* tetragonal Fe4Co7Pt3 (space group P4mm): AM05 density of states N(E) averaged over approximately E_F ± 0.4 eV 0.983 states/eV per atom, near-E_F spin polarization -59.83 %, largest local spin magnetic moment μ_spin 2.720 μB
* hexagonal Ta4AlB10 (space group P6/mmm), Nb substituting for Ta (site 1 of 2), Nb doping level: 25%: v2-sregTM density of states N(E) averaged over approximately E_F ± 0.4 eV 0.259 states/eV per atom
* orthorhombic Ca2Pd2Si (space group Fdd2), Ta substituting for Ca, 1/12 substitution: HSE06 density of states N(E) averaged over approximately E_F ± 0.4 eV 0.366 states/eV per atom
* C15 HfCr2, neutral vacancy on the Hf sublattice, 24 atoms per supercell: r2SCAN density of states N(E) averaged over approximately E_F ± 0.4 eV 1.028 states/eV per atom
* cubic MgHfRhGa (space group F-43m), Zn substituting for Ga, 1/8 substitution: r2SCAN density of states N(E) averaged over approximately E_F ± 0.4 eV 0.443 states/eV per atom
* orthorhombic Cu3Ag3Al2 (space group Pmm2): r2SCAN+rVV10 density of states N(E) averaged over approximately E_F ± 0.4 eV 0.283 states/eV per atom
* rhombohedral Y2Rh3Cu (space group R-3m): PBEsol density of states N(E) averaged over approximately E_F ± 0.4 eV 0.739 states/eV per atom
* trigonal WTiMo2S8 (space group P3m1): r2SCAN-L density of states N(E) averaged over approximately E_F ± 0.4 eV 0.152 states/eV per atom
* Mg4NiAu2 (space group R-3m), neutral Au-on-Mg antisite (7-fold site), 28-atom cell: LDA density of states N(E) averaged over approximately E_F ± 0.4 eV 0.366 states/eV per atom
* trigonal Au2Cu2Sn3Bi (space group P3m1), neutral antisite Cu on the Au sublattice (next to 3 Bi, 2 Cu and 3 Sn), 32 atoms per supercell: r2SCAN+rVV10 density of states N(E) averaged over approximately E_F ± 0.4 eV 0.399 states/eV per atom
* hexagonal Ti4SbN2S (space group P-6m2), neutral vacancy on the Sb sublattice, 32 atoms per supercell: LDA density of states N(E) averaged over approximately E_F ± 0.4 eV 0.555 states/eV per atom
* cubic ScWCr4 (space group F-43m), neutral vacancy on the Cr sublattice, 24 atoms per supercell: PBEsol density of states N(E) averaged over approximately E_F ± 0.4 eV 0.839 states/eV per atom
* hexagonal Sc3PdPt2Sn3 (space group P-62m): TM density of states N(E) averaged over approximately E_F ± 0.4 eV 0.377 states/eV per atom
* tetragonal BaMgIn3 (space group I4mm), neutral interstitial C atom, 25 atoms per supercell: TASK density of states N(E) averaged over approximately E_F ± 0.4 eV 0.349 states/eV per atom
* Ba6PtNi (space group P-31c): BEEF-vdW density of states N(E) averaged over approximately E_F ± 0.4 eV 0.876 states/eV per atom
* monoclinic Pt4Ni3Al2 (space group C2/m), neutral vacancy on the Ni sublattice (next to 4 Al and 8 Pt), 36 atoms per supercell: PBEsol density of states N(E) averaged over approximately E_F ± 0.4 eV 0.934 states/eV per atom, near-E_F spin polarization -1.47 %, total magnetization of the cell 0.301 μB, largest local spin magnetic moment μ_spin 0.080 μB
* D022 TaPd3 (space group I4/mmm), In substituting for Pd (site 1 of 2), 1/27 substitution: HSE06 density of states N(E) averaged over approximately E_F ± 0.4 eV 0.277 states/eV per atom
* Ta3WS7Se (space group Cm), I substituting for S (site 6 of 7), 1 in 21: r2SCAN density of states N(E) averaged over approximately E_F ± 0.4 eV 0.472 states/eV per atom
* tetragonal Zr5Co2Ga (space group I4/mcm), Pb substituting for Ga, 1/4 substitution: r2SCAN+SOC density of states N(E) averaged over approximately E_F ± 0.4 eV 1.036 states/eV per atom
* orthorhombic Hf3Ti3Al2 (space group Pmmm), Ge substituting for Al, 1/8 substitution: MVS density of states N(E) averaged over approximately E_F ± 0.4 eV 1.002 states/eV per atom
* monoclinic Sn3Si4 (space group C2/m): r2SCAN density of states N(E) averaged over approximately E_F ± 0.4 eV 0.038 states/eV per atom
* triclinic Y3RhSi3 (space group P-1), neutral vacancy on the Y sublattice (16-fold site), 28 atoms per supercell: HSE03 density of states N(E) averaged over approximately E_F ± 0.4 eV 0.500 states/eV per atom
* Hf3Ti2C2N3 (space group Imm2), neutral C vacancy (next to 2 Hf and 4 Ti), 50-atom cell: r2SCAN density of states N(E) averaged over approximately E_F ± 0.4 eV 0.295 states/eV per atom
* hexagonal SrCu3Ge2 (space group P63/mmc), Ni substituting for Cu (7-fold site), 1/18 substitution: BEEF-vdW density of states N(E) averaged over approximately E_F ± 0.4 eV 0.399 states/eV per atom
* tetragonal Mg2Sc2Ir4B (space group I4/mmm), N substituting for B, 1/4 substitution: r2SCAN density of states N(E) averaged over approximately E_F ± 0.4 eV 0.243 states/eV per atom
* monazite europium(III) phosphate, neutral vacancy on the O sublattice (site 4 of 4), 24 atoms per supercell: PBEsol density of states N(E) averaged over approximately E_F ± 0.4 eV 1.370 states/eV per atom, near-E_F spin polarization 99.71 %, total magnetization of the cell 26 μB, largest local spin magnetic moment μ_spin 6.290 μB
* triclinic silver(II) trifluoromethanesulfonate (AgC2S2O6F6) (space group P-1): r2SCAN+rVV10 density of states N(E) averaged over approximately E_F ± 0.4 eV 0.136 states/eV per atom
* tetragonal PtPd8 (space group I4/mmm), neutral interstitial O atom, 27 atoms per supercell: PBEsol density of states N(E) averaged over approximately E_F ± 0.4 eV 1.493 states/eV per atom
* tetragonal CaCu2P2 (space group P4/nmm), neutral vacancy on the Cu sublattice (4-fold site), 30 atoms per supercell: r2SCAN-L density of states N(E) averaged over approximately E_F ± 0.4 eV 0.353 states/eV per atom
* tetragonal Mg3Ag12Al (space group P4/mmm): HSE06 density of states N(E) averaged over approximately E_F ± 0.4 eV 0.263 states/eV per atom
* hexagonal Mg9CdAu6 (space group P-6), dopants on nearby sites: HSE12s density of states N(E) averaged over approximately E_F ± 0.4 eV 0.291 states/eV per atom
* Zr2IrCo (space group P4/mmm): PBEsol (remark: not the ground state) density of states N(E) averaged over approximately E_F ± 0.4 eV 0.911 states/eV per atom, near-E_F spin polarization -1.80 %, largest local spin magnetic moment μ_spin 1.169 μB